Relaxed structures from a DFT study of these cases:
- a layer of atomic F on the Si-terminated TaSi2(10-12) surface; 4.9 F atoms/nm²
- subsurface interstitial F under the Si-terminated TaSi2(10-12) surface
- inward diffusion of F at the Si-terminated TaSi2(10-12) surface
- outward diffusion of F at the Si-terminated TaSi2(10-12) surface
- the transition state for diffusion of F into the Si-terminated TaSi2(10-12) surface

They can include metastable forms, forms that only their symmetry keeps from distorting, and reference structures, such as a clean host or a free molecule. Many lattices were held, and may come from another functional. Learned potentials proposed many of the starting structures, and made any amorphous part.

A slab (5 F, 52 Si and 24 Ta atoms), relaxed in rev-vdW-DF2 with the first 24 atoms held:
81
Lattice="9.6002 0 0 0 10.607 0 0 0 23.9" pbc="T T F"
Si 1.147 6.573 5.538
Si 5.947 6.573 5.538
Si 3.547 10.157 5.5
Si 8.347 10.157 5.5
Si 2.4 2.47 5.988
Si 7.2 2.47 5.988
Si 3.654 5.536 6.361
Si 8.454 5.536 6.361
Ta 1.2 9.047 6.38
Ta 6 9.047 6.38
Ta 0 1.433 6.81
Ta 4.8 1.433 6.81
Ta 1.2 4.425 7.24
Ta 6 4.425 7.24
Si 3.654 7.937 7.259
Si 8.454 7.937 7.259
Si 2.4 0.395 7.632
Si 7.2 0.395 7.632
Si 3.547 3.315 8.12
Si 8.347 3.315 8.12
Si 1.147 6.899 8.082
Si 5.947 6.899 8.082
Si 0 9.819 8.569
Si 4.8 9.819 8.569
Si 1.249 2.263 8.942
Si 6.049 2.263 8.942
Ta 3.584 5.782 8.978
Ta 8.386 5.783 8.98
Ta 2.389 8.774 9.4
Ta 7.185 8.775 9.403
Ta 3.595 1.165 9.835
Ta 8.398 1.167 9.834
Si 1.243 4.665 9.828
Si 6.044 4.666 9.829
Si 4.784 7.751 10.199
Si 9.586 7.752 10.194
Si 1.141 0.059 10.718
Si 5.937 0.061 10.721
Si 3.545 3.655 10.688
Si 8.344 3.657 10.691
Si 2.377 6.576 11.136
Si 7.18 6.587 11.142
Si 3.645 9.625 11.543
Si 8.443 9.629 11.533
Ta 1.223 2.543 11.607
Ta 6.019 2.545 11.601
Ta 4.793 5.574 11.964
Ta 9.597 5.573 11.967
Si 3.662 1.42 12.406
Si 8.457 1.417 12.408
Ta 1.16 8.509 12.386
Ta 5.971 8.522 12.384
Si 7.189 4.546 12.785
Si 2.391 4.557 12.789
Si 3.527 7.423 13.249
Si 8.328 7.426 13.236
Si 1.166 0.298 13.405
Si 5.961 0.301 13.421
Si 4.785 3.297 13.827
Si 9.577 3.304 13.834
Ta 3.543 9.871 14.104
Ta 8.345 9.863 14.088
Si 1.221 6.437 14.276
Si 6.008 6.421 14.255
Ta 2.394 2.296 14.407
Ta 7.2 2.292 14.414
Ta 3.645 5.299 14.93
Ta 8.441 5.335 14.893
Si 1.131 8.824 15.019
Si 6.012 8.813 15.032
Si 4.699 1.246 15.331
Si 9.518 1.242 15.32
Si 1.349 4.362 15.607
Si 6.173 4.366 15.605
Si 3.775 7.759 15.669
Si 8.428 7.789 15.842
F 4.893 4.549 16.757
F 0.106 4.587 16.774
F 0.295 1.284 16.917
F 5.088 1.305 16.926
F 8.454 8.22 17.422

A slab (5 F, 52 Si and 24 Ta atoms), relaxed in rev-vdW-DF2 with the first 24 atoms held:
81
Lattice="9.6002 0 0 0 10.607 0 0 0 23.9" pbc="T T F"
Si 1.147 6.573 5.538
Si 5.947 6.573 5.538
Si 3.547 10.157 5.5
Si 8.347 10.157 5.5
Si 2.4 2.47 5.988
Si 7.2 2.47 5.988
Si 3.654 5.536 6.361
Si 8.454 5.536 6.361
Ta 1.2 9.047 6.38
Ta 6 9.047 6.38
Ta 0 1.433 6.81
Ta 4.8 1.433 6.81
Ta 1.2 4.425 7.24
Ta 6 4.425 7.24
Si 3.654 7.937 7.259
Si 8.454 7.937 7.259
Si 2.4 0.395 7.632
Si 7.2 0.395 7.632
Si 3.547 3.315 8.12
Si 8.347 3.315 8.12
Si 1.147 6.899 8.082
Si 5.947 6.899 8.082
Si 0 9.819 8.569
Si 4.8 9.819 8.569
Si 1.248 2.264 8.936
Si 6.045 2.262 8.947
Ta 3.588 5.784 8.984
Ta 8.383 5.784 8.982
Ta 2.388 8.774 9.399
Ta 7.188 8.773 9.398
Ta 3.595 1.166 9.839
Ta 8.391 1.161 9.823
Si 1.246 4.666 9.828
Si 6.046 4.662 9.832
Si 4.786 7.751 10.204
Si 9.585 7.753 10.2
Si 1.132 0.055 10.718
Si 5.941 0.055 10.724
Si 3.549 3.649 10.701
Si 8.345 3.648 10.693
Si 2.383 6.584 11.155
Si 7.183 6.589 11.153
Si 3.643 9.633 11.537
Si 8.441 9.642 11.541
Ta 1.213 2.541 11.573
Ta 6.015 2.54 11.605
Ta 4.798 5.566 11.968
Ta 9.594 5.568 11.97
Si 3.647 1.418 12.429
Si 8.481 1.428 12.407
Ta 1.161 8.519 12.387
Ta 5.959 8.523 12.393
Si 2.39 4.525 12.79
Si 7.188 4.538 12.79
Si 3.528 7.417 13.241
Si 8.327 7.439 13.241
Si 1.151 0.33 13.371
Si 5.972 0.304 13.436
Si 9.587 3.286 13.817
Si 4.796 3.281 13.864
Ta 3.547 9.854 14.092
Ta 8.375 9.883 14.12
Si 1.225 6.429 14.278
Si 6.026 6.425 14.282
Ta 7.232 2.283 14.435
Ta 2.38 2.284 14.472
Ta 3.642 5.318 14.895
Ta 8.446 5.334 14.888
Si 1.13 8.797 15.011
Si 5.925 8.794 15.027
Si 0.038 1.273 15.342
Si 4.707 1.216 15.356
Si 1.341 4.373 15.614
Si 6.173 4.371 15.622
Si 3.496 7.776 15.84
Si 8.33 7.785 15.845
F 0.104 4.612 16.785
F 4.912 4.593 16.774
F 5.183 1.22 16.926
F 3.561 8.215 17.415
F 8.396 8.22 17.421

A slab (5 F, 52 Si and 24 Ta atoms), relaxed in rev-vdW-DF2 with the first 24 atoms held:
81
Lattice="9.6002 0 0 0 10.607 0 0 0 23.9" pbc="T T F"
Si 1.147 6.573 5.538
Si 5.947 6.573 5.538
Si 3.547 10.157 5.5
Si 8.347 10.157 5.5
Si 2.4 2.47 5.988
Si 7.2 2.47 5.988
Si 3.654 5.536 6.361
Si 8.454 5.536 6.361
Ta 1.2 9.047 6.38
Ta 6 9.047 6.38
Ta 0 1.433 6.81
Ta 4.8 1.433 6.81
Ta 1.2 4.425 7.24
Ta 6 4.425 7.24
Si 3.654 7.937 7.259
Si 8.454 7.937 7.259
Si 2.4 0.395 7.632
Si 7.2 0.395 7.632
Si 3.547 3.315 8.12
Si 8.347 3.315 8.12
Si 1.147 6.899 8.082
Si 5.947 6.899 8.082
Si 0 9.819 8.569
Si 4.8 9.819 8.569
Si 1.247 2.258 8.939
Si 6.047 2.258 8.947
Ta 3.593 5.784 8.978
Ta 8.388 5.782 8.975
Ta 2.385 8.777 9.397
Ta 7.184 8.776 9.399
Ta 3.596 1.165 9.837
Ta 8.4 1.163 9.84
Si 1.25 4.658 9.826
Si 6.049 4.664 9.826
Si 9.58 7.749 10.201
Si 4.783 7.754 10.199
Si 1.131 0.047 10.73
Si 5.933 0.052 10.732
Si 3.553 3.654 10.699
Si 8.337 3.654 10.691
Si 2.38 6.582 11.139
Si 7.187 6.591 11.146
Si 3.636 9.628 11.543
Si 8.435 9.623 11.546
Ta 1.225 2.533 11.577
Ta 6.01 2.541 11.595
Ta 0 5.57 11.944
Ta 4.799 5.586 11.941
Si 3.643 1.421 12.427
Si 8.436 1.409 12.436
Ta 1.153 8.501 12.391
Ta 5.951 8.511 12.393
Si 2.395 4.563 12.786
Si 7.174 4.55 12.781
Si 3.503 7.403 13.232
Si 8.322 7.397 13.268
Si 1.155 0.287 13.46
Si 5.96 0.315 13.452
Si 9.539 3.328 13.724
Si 4.781 3.317 13.868
Ta 3.537 9.848 14.101
Ta 8.336 9.849 14.103
Si 1.173 6.373 14.258
Si 5.963 6.389 14.297
Ta 2.326 2.356 14.404
Ta 7.174 2.355 14.432
Ta 8.384 5.27 14.912
Ta 3.546 5.272 14.975
Si 1.114 8.758 15.012
Si 5.942 8.77 15.016
Si 4.632 1.28 15.315
Si 9.507 1.299 15.367
Si 1.118 4.239 15.811
Si 5.998 4.411 15.751
Si 3.64 7.79 15.804
Si 8.26 7.726 15.868
F 5.219 1.309 16.848
F 2.334 5.068 16.869
F 0.223 1.089 16.96
F 3.635 8.134 17.4
F 8.333 8.218 17.424

A slab (5 F, 52 Si and 24 Ta atoms), relaxed in rev-vdW-DF2 with the first 24 atoms held:
81
Lattice="9.6002 0 0 0 10.607 0 0 0 23.9" pbc="T T F"
Si 1.147 6.573 5.538
Si 5.947 6.573 5.538
Si 3.547 10.157 5.5
Si 8.347 10.157 5.5
Si 2.4 2.47 5.988
Si 7.2 2.47 5.988
Si 3.654 5.536 6.361
Si 8.454 5.536 6.361
Ta 1.2 9.047 6.38
Ta 6 9.047 6.38
Ta 0 1.433 6.81
Ta 4.8 1.433 6.81
Ta 1.2 4.425 7.24
Ta 6 4.425 7.24
Si 3.654 7.937 7.259
Si 8.454 7.937 7.259
Si 2.4 0.395 7.632
Si 7.2 0.395 7.632
Si 3.547 3.315 8.12
Si 8.347 3.315 8.12
Si 1.147 6.899 8.082
Si 5.947 6.899 8.082
Si 0 9.819 8.569
Si 4.8 9.819 8.569
Si 1.249 2.267 8.933
Si 6.045 2.263 8.946
Ta 3.589 5.786 8.988
Ta 8.384 5.784 8.977
Ta 2.389 8.771 9.402
Ta 7.188 8.772 9.402
Ta 3.594 1.16 9.836
Ta 8.393 1.162 9.817
Si 1.252 4.678 9.832
Si 6.044 4.665 9.833
Si 9.591 7.748 10.204
Si 4.792 7.752 10.216
Si 1.137 0.059 10.708
Si 5.94 0.059 10.725
Si 3.549 3.655 10.691
Si 8.346 3.652 10.678
Si 7.182 6.581 11.144
Si 2.406 6.597 11.181
Si 3.645 9.62 11.534
Si 8.452 9.642 11.529
Ta 1.213 2.546 11.57
Ta 6.015 2.545 11.607
Ta 4.798 5.563 11.98
Ta 9.597 5.563 11.974
Si 3.658 1.438 12.416
Si 8.473 1.433 12.39
Ta 1.165 8.522 12.392
Ta 5.978 8.526 12.415
Si 2.396 4.525 12.797
Si 7.198 4.535 12.787
Si 1.137 0.354 13.318
Si 8.344 7.423 13.261
Si 5.952 0.301 13.441
Si 3.563 7.419 13.364
Si 9.577 3.277 13.798
Si 4.788 3.275 13.865
Ta 3.51 9.878 14.08
Ta 8.367 9.884 14.1
Si 1.213 6.434 14.245
Si 6.033 6.373 14.219
Ta 7.229 2.262 14.428
Ta 2.374 2.288 14.461
Ta 3.654 5.293 14.932
Ta 8.456 5.296 14.915
Si 1.186 8.882 15.029
Si 6.166 8.664 15.087
Si 0.053 1.238 15.333
Si 4.659 1.199 15.35
Si 6.186 4.336 15.621
Si 1.35 4.358 15.589
Si 8.734 7.747 15.686
Si 4.05 8.576 16.169
F 3.678 6.928 16.519
F 4.914 4.523 16.773
F 0.093 4.56 16.76
F 5.191 1.265 16.905
F 4.005 9.077 17.702

A slab (5 F, 52 Si and 24 Ta atoms), relaxed in rev-vdW-DF2 with the first 24 atoms held:
81
Lattice="9.6002 0 0 0 10.607 0 0 0 23.9" pbc="T T F"
Si 1.147 6.573 5.538
Si 5.947 6.573 5.538
Si 3.547 10.157 5.5
Si 8.347 10.157 5.5
Si 2.4 2.47 5.988
Si 7.2 2.47 5.988
Si 3.654 5.536 6.361
Si 8.454 5.536 6.361
Ta 1.2 9.047 6.38
Ta 6 9.047 6.38
Ta 0 1.433 6.81
Ta 4.8 1.433 6.81
Ta 1.2 4.425 7.24
Ta 6 4.425 7.24
Si 3.654 7.937 7.259
Si 8.454 7.937 7.259
Si 2.4 0.395 7.632
Si 7.2 0.395 7.632
Si 3.547 3.315 8.12
Si 8.347 3.315 8.12
Si 1.147 6.899 8.082
Si 5.947 6.899 8.082
Si 0 9.819 8.569
Si 4.8 9.819 8.569
Si 1.253 2.267 8.932
Si 6.045 2.261 8.947
Ta 3.588 5.784 8.984
Ta 8.381 5.782 8.977
Ta 2.387 8.776 9.402
Ta 7.189 8.773 9.401
Ta 3.602 1.169 9.832
Ta 8.388 1.16 9.83
Si 1.242 4.669 9.826
Si 6.039 4.663 9.829
Si 9.582 7.748 10.201
Si 4.792 7.751 10.207
Si 1.129 0.067 10.694
Si 5.946 0.062 10.723
Si 3.552 3.649 10.703
Si 8.339 3.642 10.702
Si 2.378 6.577 11.147
Si 7.178 6.573 11.149
Si 3.659 9.636 11.526
Si 8.448 9.641 11.548
Ta 1.2 2.546 11.572
Ta 6.01 2.542 11.604
Ta 4.797 5.565 11.975
Ta 9.59 5.561 11.969
Si 3.663 1.42 12.422
Si 8.438 1.439 12.432
Ta 1.181 8.516 12.371
Ta 5.968 8.53 12.391
Si 2.389 4.528 12.784
Si 7.18 4.543 12.797
Si 1.177 0.343 13.249
Si 3.524 7.425 13.227
Si 8.334 7.429 13.254
Si 5.995 0.34 13.442
Si 9.575 3.261 13.814
Si 4.827 3.253 13.92
Ta 3.551 9.853 14.075
Ta 8.415 9.872 14.13
Si 1.215 6.444 14.259
Si 6.027 6.475 14.256
Ta 2.374 2.291 14.45
Ta 7.252 2.262 14.636
Ta 3.644 5.333 14.883
Ta 8.454 5.308 14.91
Si 1.207 8.87 15.006
Si 5.953 8.852 15.022
Si 0.275 1.044 15.363
Si 4.595 1.207 15.38
Si 1.352 4.382 15.587
Si 6.139 4.476 15.609
Si 8.626 7.744 15.674
Si 3.575 7.792 15.822
F 7.376 1.892 16.536
F 0.084 4.547 16.751
F 4.914 4.649 16.798
F 4.856 1.243 16.983
F 3.637 8.214 17.404

A slab (5 F, 52 Si and 24 Ta atoms), relaxed in rev-vdW-DF2 with the first 24 atoms held:
81
Lattice="9.6002 0 0 0 10.607 0 0 0 23.9" pbc="T T F"
Si 1.147 6.573 5.538
Si 5.947 6.573 5.538
Si 3.547 10.157 5.5
Si 8.347 10.157 5.5
Si 2.4 2.47 5.988
Si 7.2 2.47 5.988
Si 3.654 5.536 6.361
Si 8.454 5.536 6.361
Ta 1.2 9.047 6.38
Ta 6 9.047 6.38
Ta 0 1.433 6.81
Ta 4.8 1.433 6.81
Ta 1.2 4.425 7.24
Ta 6 4.425 7.24
Si 3.654 7.937 7.259
Si 8.454 7.937 7.259
Si 2.4 0.395 7.632
Si 7.2 0.395 7.632
Si 3.547 3.315 8.12
Si 8.347 3.315 8.12
Si 1.147 6.899 8.082
Si 5.947 6.899 8.082
Si 0 9.819 8.569
Si 4.8 9.819 8.569
Si 1.252 2.268 8.934
Si 6.047 2.263 8.945
Ta 3.582 5.787 8.986
Ta 8.384 5.784 8.979
Ta 2.387 8.771 9.397
Ta 7.189 8.772 9.4
Ta 3.593 1.163 9.836
Ta 8.394 1.162 9.819
Si 1.247 4.674 9.833
Si 6.042 4.667 9.832
Si 9.595 7.748 10.212
Si 4.781 7.752 10.201
Si 1.139 0.052 10.723
Si 5.94 0.063 10.719
Si 3.55 3.656 10.691
Si 8.344 3.651 10.683
Si 7.181 6.577 11.14
Si 2.399 6.599 11.182
Si 3.648 9.613 11.527
Si 8.45 9.644 11.532
Ta 1.214 2.541 11.571
Ta 6.013 2.548 11.605
Ta 4.795 5.57 11.981
Ta 9.591 5.56 11.985
Si 3.646 1.442 12.411
Si 8.481 1.431 12.393
Ta 1.161 8.523 12.419
Ta 5.978 8.522 12.362
Si 2.402 4.514 12.795
Si 7.187 4.546 12.795
Si 8.325 7.435 13.23
Si 1.162 0.326 13.365
Si 5.985 0.307 13.407
Si 3.529 7.41 13.358
Si 9.592 3.277 13.79
Si 4.795 3.29 13.862
Ta 3.585 9.868 14.072
Ta 8.37 9.877 14.109
Si 1.216 6.385 14.227
Si 5.995 6.416 14.255
Ta 7.234 2.287 14.429
Ta 2.389 2.271 14.481
Ta 3.64 5.293 14.94
Ta 8.443 5.285 14.923
Si 5.889 8.736 14.995
Si 0.948 8.674 15.077
Si 4.727 1.208 15.342
Si 0.027 1.267 15.33
Si 1.346 4.333 15.602
Si 6.176 4.348 15.63
Si 8.114 7.731 15.67
Si 3.087 8.597 16.182
F 3.456 6.949 16.527
F 0.078 4.562 16.761
F 4.885 4.552 16.775
F 5.139 1.232 16.932
F 3.081 9.092 17.718

A slab (5 F, 52 Si and 24 Ta atoms), relaxed in rev-vdW-DF2 with the first 24 atoms held:
81
Lattice="9.6002 0 0 0 10.607 0 0 0 23.9" pbc="T T F"
Si 1.147 6.573 5.538
Si 5.947 6.573 5.538
Si 3.547 10.157 5.5
Si 8.347 10.157 5.5
Si 2.4 2.47 5.988
Si 7.2 2.47 5.988
Si 3.654 5.536 6.361
Si 8.454 5.536 6.361
Ta 1.2 9.047 6.38
Ta 6 9.047 6.38
Ta 0 1.433 6.81
Ta 4.8 1.433 6.81
Ta 1.2 4.425 7.24
Ta 6 4.425 7.24
Si 3.654 7.937 7.259
Si 8.454 7.937 7.259
Si 2.4 0.395 7.632
Si 7.2 0.395 7.632
Si 3.547 3.315 8.12
Si 8.347 3.315 8.12
Si 1.147 6.899 8.082
Si 5.947 6.899 8.082
Si 0 9.819 8.569
Si 4.8 9.819 8.569
Si 1.259 2.256 8.919
Si 6.049 2.262 8.947
Ta 3.612 5.769 8.963
Ta 8.392 5.785 8.983
Ta 2.387 8.79 9.392
Ta 7.18 8.768 9.428
Ta 3.598 1.169 9.842
Ta 8.397 1.172 9.822
Si 1.234 4.644 9.821
Si 6.06 4.661 9.818
Si 9.568 7.767 10.206
Si 4.783 7.728 10.275
Si 1.136 0.07 10.71
Si 5.951 0.066 10.735
Si 3.535 3.65 10.679
Si 8.354 3.661 10.69
Si 2.273 6.612 10.941
Si 7.187 6.569 11.165
Si 3.608 9.707 11.531
Si 8.459 9.682 11.531
Ta 1.186 2.546 11.559
Ta 6.012 2.558 11.608
Ta 4.825 5.475 11.962
Ta 0.013 5.57 11.986
Si 3.678 1.465 12.445
Si 8.473 1.457 12.418
Ta 1.157 8.544 12.399
Ta 6.032 8.554 12.445
Si 2.413 4.402 12.816
Si 7.227 4.533 12.802
Si 2.959 6.849 13.116
Si 1.138 0.391 13.336
Si 8.368 7.437 13.276
Si 5.968 0.325 13.479
F 4.205 8.079 13.546
Si 9.596 3.294 13.821
Si 4.821 3.277 13.888
Ta 8.405 9.907 14.106
Ta 3.517 9.977 14.173
Si 6.102 6.371 14.267
Ta 2.387 2.294 14.502
Ta 7.243 2.282 14.48
Si 1.102 6.541 14.547
Ta 3.678 5.289 14.942
Ta 8.451 5.305 14.948
Si 1.199 8.969 15.086
Si 6.222 8.826 15.168
Si 0.046 1.295 15.36
Si 4.714 1.259 15.412
Si 1.366 4.357 15.636
Si 6.182 4.349 15.672
Si 8.634 7.791 15.729
Si 4.028 7.884 16.022
F 0.129 4.561 16.819
F 4.943 4.616 16.842
F 5.13 1.262 17.002
F 4.049 8.071 17.642

A slab (5 F, 52 Si and 24 Ta atoms), relaxed in rev-vdW-DF2 with the first 24 atoms held:
81
Lattice="9.6002 0 0 0 10.607 0 0 0 23.9" pbc="T T F"
Si 1.147 6.573 5.538
Si 5.947 6.573 5.538
Si 3.547 10.157 5.5
Si 8.347 10.157 5.5
Si 2.4 2.47 5.988
Si 7.2 2.47 5.988
Si 3.654 5.536 6.361
Si 8.454 5.536 6.361
Ta 1.2 9.047 6.38
Ta 6 9.047 6.38
Ta 0 1.433 6.81
Ta 4.8 1.433 6.81
Ta 1.2 4.425 7.24
Ta 6 4.425 7.24
Si 3.654 7.937 7.259
Si 8.454 7.937 7.259
Si 2.4 0.395 7.632
Si 7.2 0.395 7.632
Si 3.547 3.315 8.12
Si 8.347 3.315 8.12
Si 1.147 6.899 8.082
Si 5.947 6.899 8.082
Si 0 9.819 8.569
Si 4.8 9.819 8.569
Si 1.265 2.26 8.941
Si 6.043 2.256 8.944
Ta 3.581 5.787 8.988
Ta 8.362 5.784 8.961
Ta 2.388 8.779 9.429
Ta 7.183 8.76 9.383
Ta 8.403 1.19 9.779
Si 1.252 4.659 9.846
Si 6.025 4.676 9.834
Ta 3.605 1.168 9.85
Si 0.069 7.624 10.179
Si 4.794 7.755 10.218
Si 8.334 3.729 10.611
Si 3.546 3.657 10.711
Si 5.957 0.05 10.759
Si 1.11 0.071 10.781
Si 2.398 6.563 11.176
Si 7.185 6.583 11.16
Si 8.583 9.409 11.345
Ta 1.222 2.55 11.595
Ta 5.987 2.56 11.583
Si 3.651 9.632 11.568
Ta 4.809 5.562 12.005
Ta 9.593 5.578 12.02
Si 8.385 1.939 12.311
Ta 1.189 8.492 12.418
Ta 5.931 8.482 12.449
Si 3.644 1.409 12.459
F 8.31 0.062 12.611
Si 2.395 4.523 12.821
Si 7.184 4.563 12.825
Si 3.543 7.411 13.282
Si 8.337 7.487 13.313
Si 1.23 0.232 13.555
Si 5.978 0.251 13.662
Si 0.045 3.278 13.908
Si 4.816 3.256 13.881
Ta 3.58 9.834 14.136
Si 1.228 6.396 14.326
Si 6.043 6.419 14.332
Ta 2.402 2.289 14.501
Ta 7.233 2.314 14.536
Ta 8.401 9.814 14.576
Ta 3.659 5.305 14.914
Ta 8.467 5.271 14.944
Si 1.253 8.766 15.11
Si 5.885 8.77 15.124
Si 0.028 1.286 15.403
Si 4.684 1.246 15.452
Si 1.403 4.352 15.693
Si 6.164 4.359 15.665
Si 8.563 7.628 15.814
Si 3.548 7.76 15.899
F 0.139 4.546 16.844
F 4.917 4.589 16.824
F 5.11 1.225 17.036
F 3.586 8.146 17.493

A slab (5 F, 52 Si and 24 Ta atoms), relaxed in rev-vdW-DF2 with the first 24 atoms held:
81
Lattice="9.6002 0 0 0 10.607 0 0 0 23.9" pbc="T T F"
Si 1.147 6.573 5.538
Si 5.947 6.573 5.538
Si 3.547 10.157 5.5
Si 8.347 10.157 5.5
Si 2.4 2.47 5.988
Si 7.2 2.47 5.988
Si 3.654 5.536 6.361
Si 8.454 5.536 6.361
Ta 1.2 9.047 6.38
Ta 6 9.047 6.38
Ta 0 1.433 6.81
Ta 4.8 1.433 6.81
Ta 1.2 4.425 7.24
Ta 6 4.425 7.24
Si 3.654 7.937 7.259
Si 8.454 7.937 7.259
Si 2.4 0.395 7.632
Si 7.2 0.395 7.632
Si 3.547 3.315 8.12
Si 8.347 3.315 8.12
Si 1.147 6.899 8.082
Si 5.947 6.899 8.082
Si 0 9.819 8.569
Si 4.8 9.819 8.569
Si 1.254 2.255 8.927
Si 6.062 2.257 8.944
Ta 3.584 5.782 8.994
Ta 8.386 5.787 8.991
Ta 2.388 8.788 9.397
Ta 7.187 8.774 9.407
Ta 3.587 1.14 9.841
Ta 8.391 1.162 9.836
Si 1.17 4.665 9.794
Si 6.066 4.675 9.831
Si 4.803 7.758 10.208
Si 9.58 7.769 10.213
Si 3.719 3.571 10.615
Si 1.126 0.031 10.72
Si 5.935 0.057 10.734
Si 8.344 3.649 10.712
Si 2.422 6.752 11.132
Si 7.186 6.59 11.157
Ta 1.156 2.49 11.529
Ta 6.017 2.533 11.624
Si 3.645 9.644 11.555
Si 8.427 9.637 11.56
Ta 4.81 5.57 11.975
Ta 9.581 5.588 12.018
Si 2.353 4.643 12.168
Si 8.461 1.428 12.43
Si 3.61 1.464 12.45
Ta 1.156 8.541 12.419
Ta 5.957 8.512 12.422
Si 7.185 4.537 12.827
Si 1.115 0.355 13.331
Si 3.511 7.386 13.306
Si 8.325 7.449 13.292
Si 5.961 0.312 13.418
Si 9.576 3.232 13.866
F 2.426 4.238 13.905
Si 4.869 3.266 13.974
Ta 3.532 9.868 14.111
Ta 8.357 9.886 14.151
Si 6.041 6.45 14.293
Si 1.165 6.556 14.447
Ta 7.234 2.267 14.487
Ta 2.361 2.18 14.575
Ta 8.466 5.308 14.937
Si 5.944 8.853 15.049
Ta 3.743 5.396 15.076
Si 1.181 8.938 15.056
Si 0.032 1.223 15.391
Si 4.741 1.179 15.4
Si 6.22 4.391 15.689
Si 8.603 7.756 15.716
Si 1.253 4.358 15.872
Si 3.688 7.872 15.904
F 4.994 4.761 16.888
F 5.168 1.208 16.986
F 0.024 4.593 17.017
F 3.637 8.339 17.474

A slab (5 F, 52 Si and 24 Ta atoms), relaxed in rev-vdW-DF2 with the first 24 atoms held:
81
Lattice="9.6002 0 0 0 10.607 0 0 0 23.9" pbc="T T F"
Si 1.147 6.573 5.538
Si 5.947 6.573 5.538
Si 3.547 10.157 5.5
Si 8.347 10.157 5.5
Si 2.4 2.47 5.988
Si 7.2 2.47 5.988
Si 3.654 5.536 6.361
Si 8.454 5.536 6.361
Ta 1.2 9.047 6.38
Ta 6 9.047 6.38
Ta 0 1.433 6.81
Ta 4.8 1.433 6.81
Ta 1.2 4.425 7.24
Ta 6 4.425 7.24
Si 3.654 7.937 7.259
Si 8.454 7.937 7.259
Si 2.4 0.395 7.632
Si 7.2 0.395 7.632
Si 3.547 3.315 8.12
Si 8.347 3.315 8.12
Si 1.147 6.899 8.082
Si 5.947 6.899 8.082
Si 0 9.819 8.569
Si 4.8 9.819 8.569
Si 1.271 2.314 8.912
Si 6.049 2.275 8.943
Ta 3.591 5.796 8.994
Ta 8.393 5.793 8.984
Ta 2.396 8.76 9.436
Ta 7.21 8.777 9.423
Ta 3.621 1.179 9.834
Ta 8.41 1.171 9.837
Si 1.26 4.693 9.837
Si 6.047 4.679 9.831
Si 4.801 7.758 10.223
Si 0.021 7.777 10.257
Si 1.196 0.15 10.401
Si 5.938 0.05 10.739
Si 3.546 3.661 10.691
Si 8.347 3.661 10.676
Si 2.382 6.615 11.182
Si 7.195 6.573 11.162
Ta 6.002 2.54 11.596
Ta 1.223 2.598 11.571
Si 3.653 9.632 11.593
Si 8.434 9.631 11.61
Ta 0.005 5.557 11.99
Ta 4.803 5.56 11.986
F 1.192 0.454 12.162
Si 8.358 1.466 12.382
Ta 5.992 8.504 12.413
Si 3.668 1.436 12.465
Ta 1.167 8.519 12.544
Si 2.422 4.506 12.799
Si 7.193 4.528 12.799
Si 3.547 7.399 13.291
Si 8.336 7.406 13.309
Si 5.99 0.28 13.457
Si 0.038 3.251 13.789
Si 4.807 3.269 13.851
Si 1.243 6.324 14.211
Ta 3.624 9.817 14.18
Ta 8.371 9.845 14.206
Si 6.041 6.393 14.296
Ta 7.23 2.277 14.46
Si 1.241 10.569 14.476
Ta 2.426 2.259 14.56
Ta 3.664 5.286 14.917
Ta 8.462 5.254 14.923
Si 5.965 8.752 15.064
Si 4.796 1.242 15.406
Si 1.249 8.452 15.391
Si 9.464 1.476 15.521
Si 6.172 4.324 15.642
Si 1.386 4.33 15.65
Si 8.431 7.687 15.759
Si 3.667 7.697 15.925
F 0.093 4.548 16.78
F 4.935 4.549 16.81
F 5.18 1.196 17.003
F 3.854 8.094 17.507

A slab (5 F, 52 Si and 24 Ta atoms), relaxed in rev-vdW-DF2 with the first 24 atoms held:
81
Lattice="9.6002 0 0 0 10.607 0 0 0 23.9" pbc="T T F"
Si 1.147 6.573 5.538
Si 5.947 6.573 5.538
Si 3.547 10.157 5.5
Si 8.347 10.157 5.5
Si 2.4 2.47 5.988
Si 7.2 2.47 5.988
Si 3.654 5.536 6.361
Si 8.454 5.536 6.361
Ta 1.2 9.047 6.38
Ta 6 9.047 6.38
Ta 0 1.433 6.81
Ta 4.8 1.433 6.81
Ta 1.2 4.425 7.24
Ta 6 4.425 7.24
Si 3.654 7.937 7.259
Si 8.454 7.937 7.259
Si 2.4 0.395 7.632
Si 7.2 0.395 7.632
Si 3.547 3.315 8.12
Si 8.347 3.315 8.12
Si 1.147 6.899 8.082
Si 5.947 6.899 8.082
Si 0 9.819 8.569
Si 4.8 9.819 8.569
Si 1.251 2.264 8.931
Si 6.04 2.257 8.95
Ta 3.597 5.786 8.985
Ta 8.393 5.78 8.99
Ta 2.39 8.792 9.395
Ta 7.186 8.78 9.399
Ta 3.604 1.166 9.844
Ta 8.389 1.153 9.827
Si 6.042 4.666 9.835
Si 1.264 4.663 9.854
Si 4.798 7.758 10.214
Si 9.579 7.78 10.202
Si 3.559 3.664 10.642
Si 1.132 0.052 10.725
Si 5.945 0.059 10.732
Si 8.316 3.619 10.672
Si 2.391 6.709 11.07
Si 7.163 6.596 11.152
Ta 1.215 2.504 11.553
Ta 6.006 2.54 11.627
Si 3.648 9.616 11.552
Si 8.429 9.634 11.561
Ta 9.466 5.554 11.853
Ta 4.808 5.594 11.983
Si 3.678 1.386 12.445
Si 8.481 1.426 12.405
Ta 1.162 8.545 12.418
Ta 5.962 8.506 12.429
Si 7.185 4.55 12.816
Si 2.819 4.167 12.884
F 1.537 5.387 13.04
Si 1.156 0.381 13.317
Si 3.456 7.371 13.312
Si 8.426 7.425 13.284
Si 5.993 0.297 13.436
Si 9.596 3.275 13.801
Si 4.887 3.198 14.038
Ta 3.56 9.846 14.121
Ta 8.398 9.894 14.151
Si 6.07 6.418 14.293
Ta 2.419 2.247 14.532
Ta 7.271 2.255 14.467
Ta 3.748 5.321 15.044
Ta 8.48 5.321 14.954
Si 1.352 6.699 14.973
Si 6.002 8.816 15.04
Si 1.196 9.096 15.109
Si 4.752 1.15 15.414
Si 0.072 1.278 15.366
Si 1.365 4.327 15.632
Si 6.246 4.363 15.693
Si 8.408 7.756 15.713
Si 3.803 7.83 15.889
F 0.127 4.459 16.831
F 5.038 4.611 16.903
F 5.204 1.181 16.991
F 3.735 8.227 17.476
